Crystal	Symmetry	System	Method	Remark	Result
tetragonal As2BaPd2	P4/mmm	-	r2SCAN meta-GGA	-	bulk modulus B0 63 GPa
tetragonal Mn2O6Te	P42/mnm	(110) surface plane	r²SCAN+U	-	γ_surf 0.83 J/m^2
tetragonal PtRh3	I4/mmm	(213) surface plane	r2SCAN meta-GGA	-	γ_surf 2.40 J/m^2
cubic BN (boron nitride)	F-43m	Ge_N	the study of a defect (r²SCAN, against HSE06's band edges, with one trapped carrier's self-interaction removed)	-	formation energy of the defect with the Fermi level at mid-gap, under growth conditions that favour it 11.01 eV
wurtzite-stannite Cu2MgS4Si	-	wavelength: 589	HSE06 with independent particles, at 589 nm	-	real part of the refractive index at 589 nm from HSE06 bands (provided the direct gap exceeds the photon energy) 2.42; refractive-index anisotropy Δn at 589 nm from the HSE06 electronic structure (when below the direct energy gap) 0.058
orthorhombic Co2Sc7Te2	Imm2	-	r2SCAN meta-GGA	-	net magnetization 0.00 Bohr magnetons per atom
NOClF4	I4cm	-	r2SCAN meta-GGA	-	ε_elec from r2SCAN 3.04
orthorhombic BiDy2FeO7	Imma	-	r²SCAN+U	4f moments left out	net magnetization 0.00 Bohr magnetons per atom
monoclinic GeO6Te2	P21/c	-	r²SCAN+rVV10	-	bulk modulus B0 42 GPa
Bi14MoO24	P1	-	an optimally tuned hybrid with spin-orbit coupling	-	computed bandgap 3.76 eV
triclinic Ag4Ir3O32S8Ti	P-1	-	r²SCANh	-	cell volume per atom 12.7 Å^3/atom
hexagonal As2NiTb2	P63/mmc	-	r2SCAN meta-GGA	-	cell volume per atom 20.7 Å^3/atom
hexagonal ZrN (zirconium mononitride)	P63/mmc	-	r2SCAN meta-GGA	-	net magnetization 0.00 Bohr magnetons per atom
monoclinic Ag2GeMgS4	Pc	neutral Va_S, at the S-rich extreme	r2SCAN meta-GGA	-	defect formation energy 2.23 eV
orthorhombic BiTe2Y3	Immm	(010) surface plane	r2SCAN meta-GGA	-	γ_surf 0.44 J/m^2
orthorhombic CeHf2N4	Cmcm	(130) surface plane	r²SCAN+rVV10	-	γ_surf 1.66 J/m^2